First-principles data

Q: What does r2SCAN+rVV10 give for K$_6$CdTe$_4$ [P6$_3$mc, no. 186]?
A: The B/G is 2.22, the longitudinal sound velocity is 2.76 km s⁻¹, the shear wave velocity is 1.47 km s⁻¹, the Debye-averaged speed of sound is 1.64 km s⁻¹, the Debye temperature is 143 K and the amorphous limit of the lattice thermal conductivity is 0.27 W/m·K.

Task: estimate the DFT-r2SCAN result for MnAu$_4$Sn [P4/mmm, no. 123].
Answer: bulk modulus B 114 GPa

Task: estimate the r2SCAN+U result for NaZnCrF$_6$ [P$\bar{3}$1c, no. 163].
Answer: formation energy relative to the convex hull 3 meV per atom and crystallographic density D$_x$ 3.73 g cm⁻³

Task: estimate the r2SCAN+rVV10 result for C$_{11}$H$_{15}$N$_5$O$_2$ [P$\bar{1}$, no. 2].
Answer: mean net atomic charge of C from Bader analysis 0.64 e, mean net atomic charge of H from Bader analysis 0.14 e, mean net atomic charge of O from Bader analysis -1.26 e and mean net atomic charge of N from Bader analysis -1.32 e

Q: What does DFT-r2SCAN give for MgNiGa$_5$ [P4/mmm, no. 123]?
A: The average volume per atom is 16 Å3/atom.

Task: estimate the r2SCAN+rVV10 result for Ba$_2$SnS$_4$ [P2$_1$/m, no. 11].
Answer: conduction-band effective mass 0.61 m_e

Task: estimate the DFT-HSE06 result for Sr2Sb2S5 [P21/c].
Answer: calculated electronic band gap 2.6 eV

Task: estimate the r2SCAN+rVV10 result for C$_{12}$H$_{16}$N$_6$NiO$_2$S$_2$ [P$\bar{1}$, no. 2].
Answer: electron effective mass at 22° from the a axis 3.4 m_e and electron effective mass at 14° from the b axis 5.4 m_e

Task: estimate the r2SCAN+U result for RbLaMnWO$_6$ [P2$_1$, no. 4].
Answer: La NQCC (absolute value) 48.0 MHz, maximum lanthanum nuclear quadrupole resonance (NQR) frequency 10.2 MHz, V$_{zz}$(Mn) -0.64 ×10²¹ V/m², asymmetry parameter η of the Mn EFG tensor 0.89, Mn NQCC (absolute value) 5.08 MHz and maximum manganese nuclear quadrupole resonance (NQR) frequency 1.37 MHz

Q: What does r2SCAN+rVV10 give for ThTe2Cl2 [C2/m]?
A: The Th 6d PDOS per atom integrated over occupied states is 2.3, the Th 5f PDOS per atom integrated over occupied states is 0.6, the occupied Th 5f band centre relative to E$_F$ is -2.74 eV, the Te 5s PDOS per atom integrated over occupied states is 1.8, the occupied Te 5s band centre relative to E$_F$ is -10.88 eV and the Te 5p PDOS per atom integrated over occupied states is 4.2.

Task: estimate the DFT-r2SCAN result for NbAuBi [I4/mmm, no. 139].
Answer: real relative permittivity (n² − k²) at 633 nm 5.8 and imaginary part of the dielectric function at 633 nm 17

Task: estimate the r2SCAN shifted to the HSE06 gap result for AgCrSe$_2$ [R$\bar{3}$m, no. 166].
Answer: calculated E$_{onset}$ − E$_g$ 0.77 eV, lowest photon energy with direct absorption coefficient α$_{dir}$ ≥ 10 μm⁻¹ 1.66 eV, α at 589 nm (direct transitions only) 39 per μm and theoretical maximum power conversion efficiency of a 0.5 μm thick solar cell from direct absorption 11.9 %

Q: What does r2SCAN+U+rVV10 give for C14H28CoNa2O20 [P-1]?
A: The effective hole mass 8° away from the [01$\bar{1}$] direction is 3.8 m_e and the hole effective mass m$_h$* at 3° from [100] is 7.9 m_e.

Task: estimate the DFT-HSE06 result for C$_{24}$H$_{36}$N$_2$O$_4$S$_2$ [P$\bar{1}$, no. 2].
Answer: calculated electronic band gap 4.8 eV

Task: estimate the r2SCAN+U result for olivine MgFeSiO$_4$.
Answer: a-axis hole effective mass 35 m_e, c-axis hole effective mass 43 m_e and hole effective mass along the b axis 45 m_e

Q: What does DFT-r2SCAN give for LaCu$_2$Al$_4$Si [P4/nmm, no. 129]?
A: The d$_{NN}$(Cu–Si) is 2.32 angstrom, the d$_{NN}$(Cu–Al) is 2.48 angstrom and the d$_{NN}$(La–Si) is 3.17 angstrom.

Q: What does DFT-r2SCAN give for ScTiNi4Ga2 [P-6m2]?
A: The density of states at the Fermi level is 0.73 per eV per atom.

Task: estimate the DFT-r2SCAN result for Pt$_2$NiIn [P4/mmm, no. 123].
Answer: density of states at the Fermi level 0.52 per eV per atom

Task: estimate the DFT-r2SCAN result for NaNbSeS [P6$_3$mc, no. 186].
Answer: mean net atomic charge of Na from Bader analysis 0.84 e, mean net atomic charge of Nb from Bader analysis 1.45 e, mean net atomic charge of Se from Bader analysis -1.07 e and mean net atomic charge of S from Bader analysis -1.22 e

Task: estimate the DFT-r2SCAN result for RbBi(SO$_4$)$_2$ [R$\bar{3}$, no. 148].
Answer: electron DOS mass m$_{de}$ 1.7 m_e, 300 K effective density of conduction-band states N$_C$ 5.7e+19 cm⁻³, energy offset of the second conduction band from the first 0.13 eV, hole eff. mass 7.0 m_e, valence band DOS mass 14 m_e and 300 K effective density of valence-band states N$_V$ 1.4e+21 cm⁻³

Q: What does DFT-r2SCAN give for Ag$_3$Au$_2$Zn$_2$ [Immm, no. 71]?
A: The average QTAIM atomic volume of Ag is 17.0 Å^3, the average QTAIM atomic volume of Au is 19.6 Å^3 and the average QTAIM atomic volume of Zn is 13.3 Å^3.

Q: What does DFT-r2SCAN give for RhPd [P3m1]?
A: The E$_{form}$ is 0.1 eV per atom.

Task: estimate the DFT-r2SCAN result for Ag$_4$GaAl$_3$ [C2/m, no. 12].
Answer: crystallographic density D$_x$ 7.29 g cm⁻³

Task: estimate the DFT-r2SCAN result for MnPtAl [P63/mmc].
Answer: mean net atomic charge of Mn from Bader analysis 0.76 e, mean net atomic charge of Pt from Bader analysis -2.67 e and mean net atomic charge of Al from Bader analysis 1.91 e